crystal  theory  remark  result
monoclinic Gd3BiO3 (001) grown on SiO2 (110) (I-42d)  r2SCAN+rVV10 with HSE06 band edges  4f levels left out  barrier height for holes going from Gd3BiO3 to SiO2 6.39 eV; barrier height for electrons going from SiO2 to Gd3BiO3 -0.82 eV
TiSi2/N-terminated diamond (001)  r2SCAN meta-GGA  -  interfacial energy γ 2.12 J/m²